Within MACE-MPA-0 (machine-learned potential), sillimanite (Al₂SiO₅) is found to have a ΔHf of -3.10 eV atom⁻¹. As measured, Al2SiO5 (Pnma) has a formation enthalpy of -2587.8 kJ/mol, or -3.3525 eV/atom (sillimanite, 298 K). NaTlMnH₆ in #216 was studied in DFT (PBEsol) (remark: not the ground state), where its magnetic moment per atom equals 0.33 μB/atom. Mn₂FeSn in #123 (at the lattice parameters of Mn₂FeGe) was studied in DFT-LDA, where its orbital moment of the most magnetic element equals 0.036 μ_B. In₂Cu₂Hf₂Se₅S in #6 (-1.5% uniaxial strain parallel to [100]) was studied in DFT (PBEsol) (remark: doubtful: the gap is so narrow that the bands may be crossed or inverted), where its calculated lowest direct bandgap equals 0.066 eV. ordered W₀.₅Mo₀.₅O₃ in #160 was studied in hybrid DFT (HSE06) (remark: doubtful), where its direction-averaged hole mass mh (harmonic mean) equals 1.617 m_e. Within PBEsol+DMFT, TiSnSe₄ in #44 is found to have a largest lasting magnetic moment of any d shell in the paramagnetic regime of 0.000 μ_B and a maximum instantaneous local moment of a d shell of 1.512 μ_B. WTiTa2O8 in Cm was studied in DFT (r2SCAN), where its mean density of states in a window of roughly ±0.4 eV centred on EF equals 0.192 states/eV per atom. Within PET-MAD-S 1.6 (machine-learned potential), Ta₃W₂Mo₃ in #44 (ε_biax = +1% in the (010) plane) is found to have an energy relative to the unstrained structure of 3.057 meV per atom and an average of the two in-plane principal stresses (tension taken as positive) of 2.995 GPa. KAgZnO₂ in #12 was studied in DFT (r2SCAN), where its me* equals 0.32 m_e. Nb₃Ru₆AlNi₂ in #71 (at the lattice parameters of Nb₃Ru₆Ti₂Al) was studied in hybrid DFT (HSE06), where its mean density of states in a window of roughly ±0.4 eV centred on EF equals 0.714 states/eV per atom. Cd₄ZnSTe₄ in #160 was studied in hybrid DFT (HSE06), where its ΔHf equals -0.61 eV atom⁻¹. Nb₆WSi in #200 was studied in r2SCAN+rVV10, where its mean density of states in a window of roughly ±0.2 eV centred on EF equals 0.661 states/eV per atom.